Calculated properties

NaInCl4 in C2/m; a model fitted to full electron-phonon transport (PBEsol, on bands fitted to HSE06's); optimized power factor S²σ for electron doping (directional mean, model calibrated on full matrix elements): 1.5 μW/(cm K²)
Na<sub>2</sub>ZnGeO<sub>4</sub> in Pc; HSE; lattice thermal conductivity κ<sub>a</sub> at 300 K (Boltzmann transport, HSE06 hybrid functional): 7.21 W/mK; HSE06-BTE κ<sub>l</sub> ∥ b at 300 K: 6.10 W/mK; c-axis κ<sub>l</sub> at T = 300 K obtained by solving the BTE at the HSE06 level: 7.84 W/mK; phonon MFP at 50% of cumulative κ<sub>L</sub> at 300 K from the HSE06 Boltzmann transport equation: 63.3 nm; orientation-averaged phonon thermal conductivity at 300 K excluding phonon-isotope scattering (BTE with the HSE06 hybrid functional): 7.21 W/mK; 4ph share of the total scattering rate of heat-carrying phonons at 300 K (HSE06 phonon BTE): 7.7 %
Zn<sub>3</sub>Te<sub>2</sub>Se in Cc; r2SCAN+rVV10; bulk modulus K: 57 GPa
pyrochlore Y<sub>2</sub>Zr<sub>2</sub>O<sub>7</sub>; r²SCAN; ε<sub>∞</sub>: 4.37; frequency of the lowest-lying optical mode: 52 cm-1; highest optical phonon frequency for q → 0 including the nonanalytic term: 778 cm-1